Computed values

r2SCAN+rVV10 gives C15H16INORu (P-1) a magnitude of the Ru quadrupole coupling constant of 138 MHz, a highest nuclear quadrupole resonance frequency of ruthenium of 39.3 MHz, an electric field gradient Vzz at O of -0.68 ×10²¹ V/m², a ηQ(O) of 0.70, a magnitude of the O quadrupole coupling constant of 0.423 MHz and a highest nuclear quadrupole resonance frequency of oxygen of 0.117 MHz.
r2SCAN+rVV10 gives La5AsS4 (I4/mmm) an elastic stiffness constant C11 of 140 GPa, an elastic stiffness constant C12 of 85.0 GPa, an elastic stiffness constant C13 of 24.9 GPa, an elastic stiffness constant C33 of 202 GPa, an elastic stiffness constant C44 of 26.4 GPa and an elastic stiffness constant C66 of 89.4 GPa.
DFT (r2SCAN) gives BaAuIn2 (Cmcm) a Ba 5d PDOS at EF (states/eV/Ba atom) of 0.53, an Au 5d PDOS at EF (states/eV/Au atom) of 0.080, an In 5s PDOS at EF (states/eV/In atom) of 0.065 and an In 5p PDOS at EF (states/eV/In atom) of 0.48.
DFT (r2SCAN) gives SrAgGa (P63/mmc) a light transmittance τv of a 10 nm layer of 51 %, a hyperbolic bandwidth of 0.00 eV and a ⟨ε2^inter⟩ (800–2500 nm) of 21.
DFT (r2SCAN) gives CsLiOsH6 (Cm) an effective mass of electrons along the crystallographic b axis of 0.13 mₑ and an electron effective mass in a direction tilted 3 degrees from the c axis of 33 mₑ.
r2SCAN+U predicts that Na5FeO4 (Pbca) has a distance to the convex hull of 2 meV/atom and a crystallographic density Dx of 2.84 g/cm3.
DFT (r2SCAN) predicts that BiMgO3 (R-3) has a volume per atom of 13.5 A^3/atom.
DFT (r2SCAN) gives SrMg2Au4Zn (R-3m) a mean Bader basin volume V_Bader of Sr of 19.9 Å3, a mean Bader basin volume V_Bader of Mg of 6.2 Å3, a mean Bader basin volume V_Bader of Au of 30.1 Å3 and a mean Bader basin volume V_Bader of Zn of 12.1 Å3.
DFT (r2SCAN) predicts that Mg2Zr3Pd3 (P63/mcm) has an ε2 at 0.5 eV excluding the intraband (Drude) term of 71, an ε2 at 0.75 eV excluding the intraband (Drude) term of 59, an ε2 at 1 eV excluding the intraband (Drude) term of 43, an ε2 at 1.25 eV excluding the intraband (Drude) term of 32, an ε2 at 1.5 eV excluding the intraband (Drude) term of 27 and an ε2 at 2 eV excluding the intraband (Drude) term of 21.
DFT (r2SCAN) gives Zn7Al (I4/mmm) a free-carrier plasma energy without interband screening of 11.30 eV, a minimum unscreened plasma energy over polarizations of 10.97 eV, a lowest plasmon energy of 12.63 eV, a plasmonic quality factor −ε1/ε2 at 633 nm of 7.8, a solar-weighted absorptance of an optically thick sample of 8 % and a light transmittance τv of a 10 nm layer of 27 %.
hybrid DFT (HSE06) predicts that LiPb2PdO6 (P21/c) has a theoretical Eg^SOC of 0.00 eV.
r2SCAN+rVV10 gives LiNp2I8 (P-1) a net magnetic moment μ of 0.64 Bohr magnetons per atom.
DFT (r2SCAN) gives Ag2AuSb (I4/mmm) a total DOS at the Fermi energy calculated with SOC of 0.34 per eV per atom.
r2SCAN+rVV10 gives C10H18N2O7Zn (P-1) an effective hole mass at 11 degrees from the direction perpendicular to the a–c plane of 7.4 mₑ, an effective hole mass along a direction 20° from the a axis of 14 mₑ and a hole mass 20° off the c-axis of 39 mₑ.
r2SCAN+rVV10 predicts that C12H12BIN8Pb (P-1) has an electron effective mass parallel to the layers of 4.5 mₑ, an electron effective mass mn* (density of states) of 4.9 mₑ, a conduction band effective density of states Nc at 300 K of 2.7e+20 cm⁻³, a gap to the next-higher conduction band of 0.08 eV, an effective hole mass of 4.3 mₑ and an effective hole mass in the layer plane of 8.5 mₑ.
DFT (r2SCAN) predicts that UVB4 (Pbam) has a compression modulus of 225 GPa.
r2SCAN+rVV10 predicts that RbGaZrCl6 (P-31c) has a theoretical bandgap of 2.97 eV.
DFT (r2SCAN) predicts that AgIn12Bi3 (P4/mmm) has a per-atom electron population of the occupied Bi(6s) states of 1.8, a centroid of the occupied Bi 6s PDOS (EF = 0) of -10.65 eV, a per-atom electron population of the occupied Bi(6p) states of 3.1 and a centroid of the occupied Bi 6p PDOS (EF = 0) of -2.62 eV.
DFT (r2SCAN) predicts that Ca4ZrNb3N8 (R-3m) has a theoretical bandgap of 0.00 eV.
r2SCAN shifted to the HSE06 gap predicts that K3PuF6 (P21/c) has a nb(589 nm) of 1.43, a refractive index at 589 nm for light polarized nearly perpendicular to the ab plane of 1.44 and a 589 nm refractive index along an indicatrix axis inclined at 7° to a of 1.44.
DFT (r2SCAN) predicts that Y2IrAgC (P4/mmm) has a real part of the dielectric function at 633 nm of 2.6 and an ε″(633 nm) of 12.
DFT (r2SCAN) predicts that Cs2Co3(N3)8 (P21/c) has a per-atom electron population of the occupied Cs(5p) states of 6.0, a mean energy of the filled cesium 5p states measured from the valence band edge of -7.95 eV, a per-atom electron population of the occupied Co(3d) states of 7.3, a mean energy of the filled cobalt 3d states measured from the valence band edge of -2.03 eV, a per-atom electron population of the occupied N(2p) states of 3.3 and a mean energy of the filled nitrogen 2p states measured from the valence band edge of -5.57 eV.
DFT (r2SCAN) gives Ti3Ta4Nb4 (C2/m) a CIELAB lightness L* of 75, a color coordinate a* of 6, a CIE b* of -1 and a CIELAB chroma of 6.
DFT (r2SCAN) predicts that Sr3Ag2Sn (Cmmm) has a total DOS at the Fermi energy calculated with SOC of 0.34 per eV per atom.
DFT (r2SCAN) predicts that MgVPd4 (P4/mmm) has a Drude plasma energy ħΩ_p of 4.64 eV, an rms electron group velocity at EF of 4.01 ×10⁵ m/s, a bulk resistivity × electron mean free path of 10.8 ×10⁻¹⁶ Ω m², a smallest intraband plasma frequency of 2.67 eV, a ħω_p (max) of 5.37 eV and a best-axis ρλ of 8.26 ×10⁻¹⁶ Ω m².
r2SCAN+U gives Cu2MnO5 (C2/m) an electric field gradient Vzz at Mn of -6.12 ×10²¹ V/m², a ηQ(Mn) of 0.23, a magnitude of the Mn quadrupole coupling constant of 48.9 MHz and a highest nuclear quadrupole resonance frequency of manganese of 14.5 MHz.
DFT (r2SCAN) gives Ba3W2O9 (R-3m) an elastic shear modulus of 60.8 GPa, an E of 154 GPa, a Poisson's ratio ν of 0.27, a crystallographic density Dx of 7.71 g/cm3, an inverse volume compressibility of 108 GPa and a universal anisotropy index A^U of 0.41.
DFT (r2SCAN) predicts that La2AgAl3Ge4 (P-4m2) has a worst-axis resistivity scaling figure of merit ρ0 × λ of 105 ×10⁻¹⁶ Ω m².
r2SCAN + SOC gives C19H14O2 (P-1) a spin-splitting energy ΔE (VB) of 0.00 meV, a spin-splitting parameter α of the valence band of 0.00 eV Å, a conduction-band spin splitting Δc of 0.00 meV and a CB spin-splitting coefficient α of 0.00 eV Å.
DFT (r2SCAN) gives LiSr2Ge3 (Fmmm) a per-atom electron population of the occupied Ge(4s) states of 1.5, a centroid of the occupied Ge 4s PDOS (EF = 0) of -8.51 eV, a per-atom electron population of the occupied Ge(4p) states of 3.5 and a centroid of the occupied Ge 4p PDOS (EF = 0) of -2.40 eV.
r2SCAN+U predicts that MnAlF5 (Cmcm) has a minimum Al–F interatomic distance of 1.77 Å and a minimum Mn–F interatomic distance of 2.03 Å.
DFT (r2SCAN) gives LaNiRhSi2 (I-4m2) a heat of formation of -0.91 eV/atom.